Relaxed structures from a DFT study of SiH3N(CH3)2 adsorbed on Si-terminated IrSi(011) (axes b < a < c) precovered with 19.1 Ir per nm²

They can include metastable forms and reference structures, such as a clean host or a free molecule. Learned potentials proposed many of the starting structures, and made any amorphous part.

A slab (C2H9Ir78NSi49), relaxed in rev-vdW-DF2 with the first 48 atoms held:
139
Lattice="13.176 0 0 -5.5698 11.9409 0 0 0 27.5" pbc="T T F"
Si 6.923 2.416 6
Si -0.296 2.818 6
Si 2.237 5.401 6
Si 8.194 5.803 6
Si -2.449 8.386 6
Si 3.507 8.788 6
Si 6.04 11.371 6
Si -1.179 11.774 6
Ir 0.398 0.6 6.788
Ir 4.62 2.107 6.788
Ir 8.888 3.585 6.788
Ir -0.066 5.092 6.788
Ir 4.201 6.571 6.788
Ir 8.423 8.078 6.788
Ir -0.485 9.556 6.788
Ir 3.737 11.063 6.788
Ir 6.696 0.194 7.05
Ir 10.963 1.672 7.05
Ir 2.009 3.179 7.05
Ir 6.277 4.657 7.05
Ir -2.677 6.164 7.05
Ir 1.59 7.643 7.05
Ir 5.812 9.15 7.05
Ir -3.096 10.628 7.05
Si 2.703 0.961 7.837
Si 8.66 1.364 7.837
Si 11.193 3.947 7.837
Si 3.973 4.349 7.837
Si 6.506 6.932 7.837
Si -0.713 7.334 7.837
Si 1.82 9.917 7.837
Si 7.777 10.319 7.837
Si 12.434 0.724 8.916
Si 5.215 1.126 8.916
Si 7.747 3.709 8.916
Si 0.528 4.111 8.916
Si 3.061 6.694 8.916
Si 9.018 7.096 8.916
Si -1.625 9.68 8.916
Si 4.331 10.082 8.916
Ir 10.131 0.415 9.704
Ir 1.222 1.894 9.704
Ir 5.444 3.401 9.704
Ir 9.712 4.879 9.704
Ir 0.758 6.386 9.704
Ir 5.025 7.864 9.704
Ir -3.929 9.371 9.704
Ir 0.339 10.849 9.704
Ir 7.533 1.53 9.91
Ir 7.105 5.953 9.941
Ir -1.849 7.5 9.916
Ir -1.365 3.005 10.021
Ir 2.867 4.512 10.01
Ir 2.434 8.966 10.022
Ir 6.666 10.468 10.048
Ir -2.265 11.92 9.972
Si -1.243 5.341 10.73
Si 2.592 11.286 10.701
Si 3.526 2.268 10.771
Si 9.496 2.672 10.752
Si 4.876 5.628 10.787
Si 7.322 8.221 10.843
Si 0.107 8.626 10.794
Si -4.488 11.576 10.809
Si 0.1 1.991 11.808
Si 6.067 2.572 11.835
Si 8.603 5.098 11.759
Si 1.331 5.362 11.806
Si 3.936 7.979 11.817
Si -0.808 10.99 11.783
Si 5.125 11.31 11.819
Si -3.311 8.561 11.878
Ir 6.749 0.338 12.49
Ir 10.887 1.634 12.529
Ir 2.079 3.208 12.62
Ir -2.587 6.37 12.622
Ir 1.525 7.613 12.555
Ir -0.622 4.171 12.672
Ir 6.335 4.854 12.709
Ir 3.147 10.136 12.698
Ir 8.275 2.781 12.759
Ir 3.597 5.762 12.795
Ir 5.86 9.213 12.755
Ir -3.054 10.826 12.809
Ir 7.394 11.721 12.798
Ir 4.236 1.393 12.873
Ir 8.032 7.377 12.945
Ir -1.089 8.794 12.869
Si 8.869 0.55 13.617
Si 4.399 3.617 13.749
Si -0.439 6.534 13.676
Si 2.021 1.019 13.834
Si 8.171 9.595 13.793
Si 10.583 3.607 13.913
Si 5.837 6.914 13.908
Si 1.165 9.576 13.949
Ir 8.765 4.98 14.169
Ir -0.591 11.077 14.249
Ir -0.089 2.059 14.38
Ir 3.751 8.046 14.383
Ir 10.953 0.484 14.988
Ir 6.255 1.617 15.028
Ir 1.719 6.385 14.994
Ir 2.057 3.808 15.234
Ir -0.329 4.617 15.24
Ir -2.756 8.018 15.25
Ir 3.417 10.635 15.262
Ir 6.455 4.273 15.421
Ir 5.787 9.762 15.41
Ir 4.109 5.476 15.491
Ir -3.036 10.751 15.543
Ir 7.667 11.522 15.547
Ir 8.646 1.35 15.85
Ir 10.913 2.835 16.02
Ir 4.299 2.924 16.02
Ir 8.238 6.544 16.015
Ir -0.521 7.128 16.001
Ir 1.6 8.773 16.035
Ir 1.996 1.398 16.094
Ir 10.591 5.458 16.131
Ir 8.231 9.09 16.063
Ir 5.867 7.327 16.156
Ir 1.181 11.324 16.282
Ir 4.362 0.386 16.358
Ir -0.873 9.636 16.414
Ir 8.611 3.929 16.64
H 6.815 2.034 18.5
H 6.175 3.692 18.638
N 8.298 3.538 18.744
H 9.198 1.614 18.792
C 6.934 2.997 19.019
H 7.418 6.062 19.023
H 10.322 2.972 19.1
C 9.311 2.588 19.291
H 9.87 5.654 19.264
Si 8.492 5.172 19.527
H 6.804 2.85 20.106
H 9.159 2.462 20.377
H 8.307 4.904 20.99

A slab (C2H9Ir78NSi49), relaxed in rev-vdW-DF2 with the first 48 atoms held:
139
Lattice="13.176 0 0 -5.5698 11.9409 0 0 0 27.5" pbc="T T F"
Si 6.923 2.416 6
Si -0.296 2.818 6
Si 2.237 5.401 6
Si 8.194 5.803 6
Si -2.449 8.386 6
Si 3.507 8.788 6
Si 6.04 11.371 6
Si -1.179 11.774 6
Ir 0.398 0.6 6.788
Ir 4.62 2.107 6.788
Ir 8.888 3.585 6.788
Ir -0.066 5.092 6.788
Ir 4.201 6.571 6.788
Ir 8.423 8.078 6.788
Ir -0.485 9.556 6.788
Ir 3.737 11.063 6.788
Ir 6.696 0.194 7.05
Ir 10.963 1.672 7.05
Ir 2.009 3.179 7.05
Ir 6.277 4.657 7.05
Ir -2.677 6.164 7.05
Ir 1.59 7.643 7.05
Ir 5.812 9.15 7.05
Ir -3.096 10.628 7.05
Si 2.703 0.961 7.837
Si 8.66 1.364 7.837
Si 11.193 3.947 7.837
Si 3.973 4.349 7.837
Si 6.506 6.932 7.837
Si -0.713 7.334 7.837
Si 1.82 9.917 7.837
Si 7.777 10.319 7.837
Si 12.434 0.724 8.916
Si 5.215 1.126 8.916
Si 7.747 3.709 8.916
Si 0.528 4.111 8.916
Si 3.061 6.694 8.916
Si 9.018 7.096 8.916
Si -1.625 9.68 8.916
Si 4.331 10.082 8.916
Ir 10.131 0.415 9.704
Ir 1.222 1.894 9.704
Ir 5.444 3.401 9.704
Ir 9.712 4.879 9.704
Ir 0.758 6.386 9.704
Ir 5.025 7.864 9.704
Ir -3.929 9.371 9.704
Ir 0.339 10.849 9.704
Ir 7.533 1.53 9.91
Ir 7.105 5.953 9.941
Ir -1.849 7.5 9.916
Ir -1.365 3.005 10.021
Ir 2.867 4.512 10.01
Ir 2.434 8.966 10.022
Ir 6.666 10.468 10.048
Ir -2.265 11.92 9.972
Si -1.243 5.341 10.729
Si 2.592 11.285 10.701
Si 3.527 2.268 10.77
Si 9.495 2.672 10.753
Si 4.876 5.628 10.787
Si 7.322 8.221 10.843
Si 0.106 8.626 10.794
Si -4.488 11.576 10.809
Si 0.099 1.991 11.808
Si 6.068 2.572 11.835
Si 8.603 5.099 11.759
Si 1.331 5.362 11.806
Si 3.937 7.979 11.817
Si -0.808 10.989 11.783
Si 5.125 11.309 11.819
Si -3.311 8.561 11.878
Ir 6.749 0.337 12.49
Ir 10.888 1.634 12.529
Ir 2.079 3.208 12.619
Ir -2.587 6.371 12.621
Ir 1.526 7.613 12.555
Ir -0.622 4.171 12.672
Ir 6.336 4.854 12.708
Ir 3.147 10.135 12.698
Ir 8.275 2.781 12.76
Ir 3.597 5.762 12.795
Ir 5.86 9.213 12.755
Ir -3.054 10.826 12.81
Ir 7.394 11.721 12.799
Ir 4.236 1.393 12.872
Ir 8.032 7.378 12.947
Ir -1.088 8.794 12.87
Si 8.869 0.55 13.617
Si 4.399 3.616 13.748
Si -0.438 6.533 13.675
Si 2.021 1.019 13.833
Si 8.171 9.596 13.794
Si 10.584 3.606 13.914
Si 5.838 6.914 13.91
Si 1.164 9.576 13.948
Ir 8.767 4.98 14.168
Ir -0.591 11.078 14.25
Ir -0.089 2.059 14.381
Ir 3.752 8.047 14.383
Ir 10.952 0.485 14.989
Ir 6.254 1.615 15.028
Ir 1.721 6.385 14.994
Ir 2.058 3.808 15.232
Ir -0.328 4.617 15.241
Ir -2.757 8.018 15.249
Ir 3.417 10.636 15.262
Ir 6.456 4.27 15.418
Ir 5.787 9.763 15.41
Ir 4.112 5.476 15.491
Ir -3.036 10.751 15.544
Ir 7.667 11.522 15.548
Ir 8.645 1.351 15.849
Ir 10.914 2.836 16.022
Ir 4.299 2.924 16.019
Ir 8.237 6.544 16.014
Ir -0.52 7.128 16
Ir 1.601 8.773 16.035
Ir 1.997 1.399 16.093
Ir 10.591 5.459 16.13
Ir 8.231 9.091 16.063
Ir 5.867 7.329 16.158
Ir 1.182 11.324 16.282
Ir 4.361 0.386 16.359
Ir -0.873 9.637 16.414
Ir 8.611 3.93 16.638
H 6.699 2.16 18.497
N 8.293 3.544 18.743
H 6.187 3.86 18.657
H 9.046 1.556 18.769
C 6.895 3.105 19.024
H 7.61 6.125 19.041
H 10.271 2.822 19.083
C 9.234 2.515 19.276
H 10.024 5.533 19.257
Si 8.617 5.153 19.532
H 6.762 2.958 20.11
H 9.077 2.392 20.362
H 8.425 4.893 20.996

A slab (C2H9Ir78NSi49), relaxed in rev-vdW-DF2 with the first 48 atoms held:
139
Lattice="13.176 0 0 -5.5698 11.9409 0 0 0 27.5" pbc="T T F"
Si 6.923 2.416 6
Si -0.296 2.818 6
Si 2.237 5.401 6
Si 8.194 5.803 6
Si -2.449 8.386 6
Si 3.507 8.788 6
Si 6.04 11.371 6
Si -1.179 11.774 6
Ir 0.398 0.6 6.788
Ir 4.62 2.107 6.788
Ir 8.888 3.585 6.788
Ir -0.066 5.092 6.788
Ir 4.201 6.571 6.788
Ir 8.423 8.078 6.788
Ir -0.485 9.556 6.788
Ir 3.737 11.063 6.788
Ir 6.696 0.194 7.05
Ir 10.963 1.672 7.05
Ir 2.009 3.179 7.05
Ir 6.277 4.657 7.05
Ir -2.677 6.164 7.05
Ir 1.59 7.643 7.05
Ir 5.812 9.15 7.05
Ir -3.096 10.628 7.05
Si 2.703 0.961 7.837
Si 8.66 1.364 7.837
Si 11.193 3.947 7.837
Si 3.973 4.349 7.837
Si 6.506 6.932 7.837
Si -0.713 7.334 7.837
Si 1.82 9.917 7.837
Si 7.777 10.319 7.837
Si 12.434 0.724 8.916
Si 5.215 1.126 8.916
Si 7.747 3.709 8.916
Si 0.528 4.111 8.916
Si 3.061 6.694 8.916
Si 9.018 7.096 8.916
Si -1.625 9.68 8.916
Si 4.331 10.082 8.916
Ir 10.131 0.415 9.704
Ir 1.222 1.894 9.704
Ir 5.444 3.401 9.704
Ir 9.712 4.879 9.704
Ir 0.758 6.386 9.704
Ir 5.025 7.864 9.704
Ir -3.929 9.371 9.704
Ir 0.339 10.849 9.704
Ir 7.533 1.53 9.91
Ir 7.105 5.953 9.94
Ir -1.849 7.5 9.916
Ir -1.365 3.005 10.021
Ir 2.867 4.512 10.01
Ir 2.434 8.966 10.022
Ir 6.666 10.468 10.048
Ir -2.265 11.92 9.972
Si -1.243 5.341 10.729
Si 2.592 11.286 10.701
Si 3.526 2.268 10.771
Si 9.495 2.672 10.752
Si 4.876 5.628 10.787
Si 7.322 8.221 10.843
Si 0.106 8.626 10.794
Si -4.488 11.576 10.809
Si 0.099 1.991 11.808
Si 6.067 2.572 11.835
Si 8.603 5.098 11.759
Si 1.331 5.362 11.806
Si 3.936 7.978 11.817
Si -0.808 10.989 11.782
Si 5.125 11.309 11.819
Si -3.311 8.561 11.878
Ir 6.749 0.337 12.49
Ir 10.887 1.633 12.528
Ir 2.078 3.208 12.62
Ir -2.587 6.37 12.621
Ir 1.525 7.613 12.554
Ir -0.622 4.172 12.672
Ir 6.336 4.854 12.708
Ir 3.147 10.135 12.698
Ir 8.275 2.781 12.759
Ir 3.597 5.762 12.795
Ir 5.86 9.213 12.755
Ir -3.054 10.826 12.809
Ir 7.394 11.721 12.798
Ir 4.235 1.393 12.873
Ir 8.033 7.378 12.947
Ir -1.088 8.794 12.869
Si 8.868 0.55 13.616
Si 4.399 3.616 13.749
Si -0.439 6.533 13.676
Si 2.02 1.019 13.833
Si 8.171 9.596 13.793
Si 10.583 3.605 13.913
Si 5.837 6.914 13.908
Si 1.164 9.575 13.948
Ir 8.766 4.98 14.168
Ir -0.592 11.077 14.249
Ir -0.09 2.059 14.38
Ir 3.751 8.046 14.383
Ir 10.952 0.485 14.988
Ir 6.252 1.616 15.028
Ir 1.719 6.385 14.994
Ir 2.056 3.808 15.234
Ir -0.33 4.617 15.241
Ir -2.757 8.018 15.249
Ir 3.416 10.636 15.262
Ir 6.454 4.272 15.419
Ir 5.785 9.763 15.41
Ir 4.108 5.476 15.491
Ir -3.037 10.75 15.543
Ir 7.666 11.522 15.547
Ir 8.644 1.351 15.849
Ir 10.912 2.836 16.021
Ir 4.297 2.924 16.021
Ir 8.237 6.544 16.014
Ir -0.522 7.128 16
Ir 1.6 8.773 16.035
Ir 1.995 1.398 16.093
Ir 10.59 5.459 16.132
Ir 8.23 9.09 16.062
Ir 5.866 7.327 16.156
Ir 1.181 11.324 16.282
Ir 4.36 0.385 16.358
Ir -0.874 9.637 16.414
Ir 8.61 3.929 16.64
H 6.758 2.086 18.494
H 6.175 3.764 18.642
N 8.291 3.538 18.743
H 9.127 1.585 18.781
C 6.911 3.041 19.017
H 7.501 6.091 19.03
H 10.295 2.903 19.096
C 9.272 2.552 19.285
H 9.935 5.596 19.267
Si 8.542 5.161 19.531
H 6.778 2.893 20.104
H 9.115 2.427 20.371
H 8.349 4.895 20.993

A slab (C2H9Ir78NSi49), relaxed in rev-vdW-DF2 with the first 48 atoms held:
139
Lattice="13.176 0 0 -5.5698 11.9409 0 0 0 27.5" pbc="T T F"
Si 6.923 2.416 6
Si -0.296 2.818 6
Si 2.237 5.401 6
Si 8.194 5.803 6
Si -2.449 8.386 6
Si 3.507 8.788 6
Si 6.04 11.371 6
Si -1.179 11.774 6
Ir 0.398 0.6 6.788
Ir 4.62 2.107 6.788
Ir 8.888 3.585 6.788
Ir -0.066 5.092 6.788
Ir 4.201 6.571 6.788
Ir 8.423 8.078 6.788
Ir -0.485 9.556 6.788
Ir 3.737 11.063 6.788
Ir 6.696 0.194 7.05
Ir 10.963 1.672 7.05
Ir 2.009 3.179 7.05
Ir 6.277 4.657 7.05
Ir -2.677 6.164 7.05
Ir 1.59 7.643 7.05
Ir 5.812 9.15 7.05
Ir -3.096 10.628 7.05
Si 2.703 0.961 7.837
Si 8.66 1.364 7.837
Si 11.193 3.947 7.837
Si 3.973 4.349 7.837
Si 6.506 6.932 7.837
Si -0.713 7.334 7.837
Si 1.82 9.917 7.837
Si 7.777 10.319 7.837
Si 12.434 0.724 8.916
Si 5.215 1.126 8.916
Si 7.747 3.709 8.916
Si 0.528 4.111 8.916
Si 3.061 6.694 8.916
Si 9.018 7.096 8.916
Si -1.625 9.68 8.916
Si 4.331 10.082 8.916
Ir 10.131 0.415 9.704
Ir 1.222 1.894 9.704
Ir 5.444 3.401 9.704
Ir 9.712 4.879 9.704
Ir 0.758 6.386 9.704
Ir 5.025 7.864 9.704
Ir -3.929 9.371 9.704
Ir 0.339 10.849 9.704
Ir 7.53 1.534 9.913
Ir 7.103 5.946 9.946
Ir -1.843 7.503 9.918
Ir -2.274 11.915 9.949
Ir -1.364 3.009 10.027
Ir 2.868 4.505 10.026
Ir 2.437 8.978 10.03
Ir 6.669 10.471 10.013
Si -1.236 5.341 10.732
Si 2.573 11.311 10.724
Si 3.529 2.25 10.826
Si 9.496 2.666 10.776
Si 4.878 5.62 10.809
Si 7.329 8.225 10.815
Si 0.12 8.633 10.788
Si -4.509 11.593 10.813
Si 0.125 2.018 11.816
Si 8.598 5.079 11.764
Si 1.336 5.382 11.821
Si 3.924 7.989 11.813
Si -0.791 11.035 11.751
Si 5.153 11.352 11.818
Si 6.071 2.599 11.861
Si -3.298 8.559 11.861
Ir 6.79 0.388 12.573
Ir 10.906 1.663 12.56
Ir -2.585 6.349 12.605
Ir 1.527 7.637 12.575
Ir 2.083 3.247 12.677
Ir -0.621 4.184 12.685
Ir 5.887 9.225 12.673
Ir 3.185 10.157 12.681
Ir 8.269 2.806 12.806
Ir 6.335 4.887 12.768
Ir 3.607 5.78 12.821
Ir -1.112 8.782 12.82
Ir -3.047 10.85 12.762
Ir 4.256 1.434 12.943
Ir 8.054 7.404 12.915
Ir 7.428 11.761 12.853
Si 8.897 0.602 13.684
Si -0.48 6.581 13.716
Si 4.407 3.657 13.781
Si 8.205 9.612 13.776
Si 2.059 1.022 13.901
Si 5.856 6.998 13.882
Si 10.587 3.626 13.956
Si 1.244 9.605 13.976
Ir -0.575 11.024 14.139
Ir 8.782 5.031 14.169
Ir -0.01 2.118 14.39
Ir 3.787 8.082 14.377
Ir 11.065 0.501 15.003
Ir 1.687 6.475 15.015
Ir 6.669 2.093 15.236
Ir -0.289 4.667 15.236
Ir 3.526 10.641 15.231
Ir 2.131 3.884 15.297
Ir -2.673 8.088 15.28
Ir 5.935 9.836 15.301
Ir 6.448 4.875 15.515
Ir -2.95 10.868 15.497
Ir 4.006 5.644 15.598
Ir -5.39 11.629 15.654
Ir 8.865 1.237 16.014
Ir 8.386 6.646 16.049
Ir 4.559 0.646 16.06
Ir 11.026 2.857 16.054
Ir 4.518 3.174 16.057
Ir 10.611 5.426 16.127
Ir -0.505 7.183 16.078
Ir 5.953 7.447 16.138
Ir 1.651 8.824 16.08
Ir 8.33 9.168 16.055
Ir 1.221 11.385 16.072
Ir 2.137 1.502 16.152
Ir -0.818 9.738 16.39
Ir 8.56 3.823 16.542
H 6.115 2.369 18.604
H 8.201 1 18.734
N 8.46 3.667 18.715
H 6.784 4.977 18.841
H 10.309 2.64 18.973
H 10.423 4.423 19.006
H 8.373 5.777 18.959
Si 7.47 2.213 19.184
C 9.819 3.56 19.32
C 7.795 4.89 19.257
H 9.74 3.546 20.422
H 7.748 4.832 20.359
H 7.414 2.266 20.681

A slab (Ir78Si48), relaxed in rev-vdW-DF2 with the first 48 atoms held:
126
Lattice="13.176 0 0 -5.5698 11.9409 0 0 0 27.5" pbc="T T F"
Si 6.923 2.416 6
Si -0.296 2.818 6
Si 2.237 5.401 6
Si 8.194 5.803 6
Si -2.449 8.386 6
Si 3.507 8.788 6
Si 6.04 11.371 6
Si -1.179 11.774 6
Ir 0.398 0.6 6.788
Ir 4.62 2.107 6.788
Ir 8.888 3.585 6.788
Ir -0.066 5.092 6.788
Ir 4.201 6.571 6.788
Ir 8.423 8.078 6.788
Ir -0.485 9.556 6.788
Ir 3.737 11.063 6.788
Ir 6.696 0.194 7.05
Ir 10.963 1.672 7.05
Ir 2.009 3.179 7.05
Ir 6.277 4.657 7.05
Ir -2.677 6.164 7.05
Ir 1.59 7.643 7.05
Ir 5.812 9.15 7.05
Ir -3.096 10.628 7.05
Si 2.703 0.961 7.837
Si 8.66 1.364 7.837
Si 11.193 3.947 7.837
Si 3.973 4.349 7.837
Si 6.506 6.932 7.837
Si -0.713 7.334 7.837
Si 1.82 9.917 7.837
Si 7.777 10.319 7.837
Si 12.434 0.724 8.916
Si 5.215 1.126 8.916
Si 7.747 3.709 8.916
Si 0.528 4.111 8.916
Si 3.061 6.694 8.916
Si 9.018 7.096 8.916
Si -1.625 9.68 8.916
Si 4.331 10.082 8.916
Ir 10.131 0.415 9.704
Ir 1.222 1.894 9.704
Ir 5.444 3.401 9.704
Ir 9.712 4.879 9.704
Ir 0.758 6.386 9.704
Ir 5.025 7.864 9.704
Ir -3.929 9.371 9.704
Ir 0.339 10.849 9.704
Ir 7.535 1.529 9.912
Ir 7.105 5.955 9.941
Ir -1.851 7.497 9.909
Ir -1.366 3.003 10.024
Ir 2.866 4.511 9.997
Ir 2.434 8.964 10.021
Ir -2.265 11.917 9.976
Ir 6.664 10.465 10.051
Si -1.241 5.34 10.726
Si 2.594 11.282 10.699
Si 3.527 2.268 10.754
Si 9.498 2.668 10.755
Si 4.861 5.635 10.781
Si 0.104 8.623 10.79
Si -4.489 11.572 10.808
Si 7.32 8.217 10.855
Si 8.58 5.079 11.743
Si 0.089 1.981 11.808
Si 6.061 2.544 11.827
Si 1.333 5.361 11.8
Si 3.934 7.972 11.818
Si -0.813 10.974 11.784
Si 5.12 11.306 11.823
Si -3.322 8.556 11.878
Ir 6.744 0.318 12.489
Ir 10.88 1.633 12.54
Ir 2.08 3.195 12.584
Ir -2.584 6.378 12.603
Ir 1.523 7.61 12.552
Ir -0.611 4.17 12.666
Ir 6.304 4.831 12.668
Ir 3.147 10.128 12.694
Ir 8.26 2.778 12.751
Ir 3.591 5.761 12.803
Ir 5.856 9.203 12.755
Ir -3.063 10.812 12.818
Ir 7.389 11.716 12.792
Ir 4.224 1.371 12.851
Ir -1.089 8.79 12.87
Ir 8.021 7.363 12.978
Si 8.852 0.554 13.634
Si 4.369 3.593 13.738
Si -0.438 6.522 13.661
Si 1.999 1.02 13.81
Si 8.157 9.592 13.801
Si 10.632 3.6 13.947
Si 5.832 6.873 13.948
Si 1.155 9.579 13.937
Ir 8.799 4.976 14.115
Ir -0.605 11.074 14.26
Ir -0.111 2.057 14.39
Ir 3.75 8.046 14.384
Ir 10.925 0.49 15.004
Ir 6.225 1.601 15.024
Ir 1.708 6.379 14.994
Ir 2.055 3.805 15.192
Ir -2.784 8.024 15.218
Ir -0.334 4.616 15.252
Ir 3.399 10.627 15.26
Ir 6.418 4.232 15.372
Ir 5.778 9.782 15.404
Ir 4.113 5.495 15.499
Ir 7.654 11.526 15.54
Ir -3.051 10.758 15.556
Ir 8.61 1.357 15.869
Ir 4.284 2.929 16.019
Ir 8.174 6.531 15.952
Ir -0.545 7.134 15.974
Ir 1.577 8.774 16.025
Ir 1.983 1.404 16.07
Ir 10.888 2.83 16.06
Ir 10.549 5.481 16.077
Ir 8.217 9.09 16.07
Ir 5.834 7.371 16.185
Ir 1.168 11.323 16.286
Ir 4.344 0.383 16.369
Ir -0.889 9.639 16.424
Ir 8.588 3.922 16.507
